Calculations on monoclinic RbCdInI4Br2 in C2, No. 5 (+1.5% biaxial strain in the (001) plane) with rev-vdW-DF2 yield a theoretical lowest direct bandgap of 1.919 eV.
Calculations on triclinic C3F6 in P-1, No. 2 (at 1 GPa) with DD-r²SCANH yield a theoretical lowest direct bandgap of 9.901 eV.